Calculations on a-ZrO$_{2}$ with a RuSi overlayer with r²SCAN (remark: a learned potential made the glass; this method failed a lab check: effective work function on HfO₂) yield an eWF of 4.185 eV.
With r²SCAN, we obtain for crystalline Nb3Ti on amorphous Al2O3 with 7 O/nm² between them (remark: a learned potential made the glass; this method failed its lab check) an eWF of 4.247 eV.
With r²SCAN, we obtain for a-HfSiO$_{4}$ with a largely disordered LuRh overlayer (remark: a learned potential made the glass; this method failed its lab check) an eWF of 3.919 eV.
With r²SCAN, we obtain for crystalline CuW on amorphous ZrO2 with 4.5 O/nm² between them (remark: a learned potential made the glass; this method failed its lab check) an eWF of 4.372 eV.
Calculations on a-ZrO$_{2}$ with a crystalline IrNb overlayer with r²SCAN (remark: a learned potential made the glass; this method failed its lab check) yield an eWF of 4.078 eV.
Calculations on a-SiO$_{2}$ with a Ta$_{3}$Ba overlayer with r²SCAN (remark: a learned potential made the glass) yield an eWF of 3.007 eV, a work function of the separated electrode of 2.188 eV and an unrelaxed work of separation of 1.754 J/m^2.
With r²SCAN, we obtain for a-Al$_{2}$O$_{3}$ with a largely disordered AlCu overlayer, with 2 O/nm² at the interface (remark: a learned potential made the glass; this method failed its lab check) an eWF of 3.778 eV.
Calculations on a-HfO$_{2}$ with a largely disordered Ca overlayer, with 2 O/nm² at the interface with r²SCAN (remark: a learned potential made the glass; this method failed its lab check) yield an eWF of 3.243 eV.
Calculations on a-ZrO$_{2}$ with a largely disordered Ti$_{3}$Cd overlayer, with 4.5 O/nm² at the interface with r²SCAN (remark: a learned potential made the glass; this method failed its lab check) yield an eWF of 3.552 eV.
With r²SCAN, we obtain for a-HfO$_{2}$ with a BaCo overlayer (remark: a learned potential made the glass; this method failed a lab check: effective work function on HfO₂) an eWF of 3.176 eV.
With r²SCAN, we obtain for Zr3Co on amorphous ZrO2 (remark: a learned potential made the glass; this method failed a lab check: effective work function on HfO₂) an eWF of 3.681 eV.
With r²SCAN, we obtain for a-SiO$_{2}$ with an Au$_{3}$Mg overlayer (remark: a learned potential made the glass) an eWF of 3.971 eV, a work function of the separated electrode of 3.877 eV and an unrelaxed work of separation of 0.896 J/m^2.
With r²SCAN, we obtain for a-Al$_{2}$O$_{3}$ with a crystalline Cr$_{3}$W overlayer (remark: a learned potential made the glass; this method failed its lab check) an eWF of 4.316 eV.
With r²SCAN, we obtain for a-ZrO$_{2}$ with an Ir$_{3}$Ba overlayer (remark: a learned potential made the glass; this method failed a lab check: effective work function on HfO₂) an eWF of 3.622 eV.
With r²SCAN, we obtain for a-HfO$_{2}$ with a largely disordered Ni$_{3}$Hf overlayer, with 7 O/nm² at the interface (remark: a learned potential made the glass; this method failed its lab check) an eWF of 4.279 eV.
Calculations on a-Al$_{2}$O$_{3}$ with a crystalline MoNbC$_{2}$ overlayer, with 4.5 O/nm² at the interface with r²SCAN (remark: a learned potential made the glass; this method failed its lab check) yield an eWF of 4.621 eV.
With r²SCAN, we obtain for a-HfSiO$_{4}$ with a Nb$_{3}$Pt overlayer (remark: a learned potential made the glass; this method failed a lab check: effective work function on HfO₂) an eWF of 4.102 eV.
Calculations on a-HfSiO$_{4}$ with a Zr$_{3}$Ru overlayer with r²SCAN (remark: a learned potential made the glass; this method failed a lab check: effective work function on HfO₂) yield an eWF of 3.907 eV.
Calculations on crystalline V3W on amorphous ZrO2 with 2 O/nm² between them with r²SCAN (remark: a learned potential made the glass; this method failed its lab check) yield an eWF of 4.005 eV.
Calculations on a-HfO$_{2}$ with a Sc$_{3}$Sr overlayer with r²SCAN (remark: a learned potential made the glass; this method failed a lab check: effective work function on HfO₂) yield an eWF of 3.219 eV.
With r²SCAN, we obtain for Ti3Tc on amorphous Al2O3 (remark: a learned potential made the glass; this method failed a lab check: effective work function on HfO₂) an eWF of 3.768 eV.
Calculations on a-HfSiO$_{4}$ with a crystalline TaTiN$_{2}$ overlayer, with 7 O/nm² at the interface with r²SCAN (remark: a learned potential made the glass; this method failed its lab check) yield an eWF of 5.237 eV.
Calculations on a-HfO$_{2}$ with a largely disordered Hf$_{3}$Pt overlayer, with 7 O/nm² at the interface with r²SCAN (remark: a learned potential made the glass; this method failed its lab check) yield an eWF of 3.538 eV.
With r²SCAN, we obtain for a-Al$_{2}$O$_{3}$ with a Cr$_{3}$Ir overlayer (remark: a learned potential made the glass; this method failed a lab check: effective work function on HfO₂) an eWF of 4.347 eV.